We ran DFT (r2SCAN) on Y2MgZr (P4/mmm) and found that its magnetic moment per atom is 0.00 μB per atom.
We ran DFT (r2SCAN) on orthorhombic Cu3MnTe2S2 (Cmm2, orthorhombic) and found that its magnetic moment per atom is 0.26 μB per atom.
When Rb2KPuF6 (C2/m) is calculated with r2SCAN+U, the magnetic moment per atom is 0.50 μB per atom.
We ran r2SCAN+U+rVV10 on Cs2KCu2Cl6 (C2/m) and found that its magnetic moment per atom is 0.09 μB per atom.
When NpPuO5 (C2/c) is calculated with r2SCAN+U, the magnetic moment per atom is 0.71 μB per atom.
We ran r2SCAN+U on Na4Ni3Sb2O10 (C2/m) and found that its magnetic moment per atom is 0.00 μB per atom.
When tetragonal Ba2Cu3ScO6 (P4/mmm, tetragonal) is calculated with r2SCAN+U, the magnetic moment per atom is 0.00 μB per atom.
We ran DFT (r2SCAN) on trigonal BiCdIrO6 (P-31c, trigonal) and found that its magnetic moment per atom is 0.00 μB per atom.
When rhombohedral Gd3BiRu4O14 (R-3m, rhombohedral) is calculated with DFT (r2SCAN), the magnetic moment per atom is 0.00 μB per atom.
When KBa3US6 (R-3c) is calculated with r2SCAN+rVV10, the magnetic moment per atom is 0.00 μB per atom.
When tetragonal ScFeRu2C (P4/mmm, tetragonal) is calculated with DFT (r2SCAN), the magnetic moment per atom is 0.00 μB per atom.
We ran r2SCAN+rVV10 on monoclinic Cs2PuI2Cl4 (C2/m, monoclinic) and found that its magnetic moment per atom is 0.00 μB per atom.
When monoclinic Li4PbRhO6 (C2, monoclinic) is calculated with DFT (r2SCAN), the magnetic moment per atom is 0.08 μB per atom.
We ran DFT (r2SCAN) on rhombohedral Mn2Pd4GaSn (R-3m, rhombohedral) and found that its magnetic moment per atom is 1.10 μB per atom.
We ran DFT (r2SCAN) on La4CoZn (F-43m) and found that its magnetic moment per atom is 0.00 μB per atom.
We ran DFT (r2SCAN) on Ti3NbFe4 (P4/mmm) and found that its magnetic moment per atom is 0.32 μB per atom.
We ran DFT (r2SCAN) on monoclinic CrTiSe3 (P21/m, monoclinic) and found that its magnetic moment per atom is 0.80 μB per atom.
We ran DFT (r2SCAN) on trigonal KMnOsO6 (P312, trigonal) and found that its magnetic moment per atom is 0.00 μB per atom.
When orthorhombic Sc5MnPt6 (Immm, orthorhombic) is calculated with DFT (r2SCAN), the magnetic moment per atom is 0.00 μB per atom.
We ran DFT (r2SCAN) on MgCdPu2O8 (Cmmm) and found that its magnetic moment per atom is 0.00 μB per atom.
We ran DFT (r2SCAN) on La5Co2Te (I4/mcm) and found that its magnetic moment per atom is 0.03 μB per atom.
When monoclinic Sr2LaOsO6 (P21/c, monoclinic) is calculated with DFT (r2SCAN), the magnetic moment per atom is 0.00 μB per atom.
When Tl2GaVCl6 (P-1) is calculated with r2SCAN+U+rVV10, the magnetic moment per atom is 0.00 μB per atom.
We ran r2SCAN+rVV10 on monoclinic SrPaBr6 (C2/c, monoclinic) and found that its magnetic moment per atom is 0.12 μB per atom.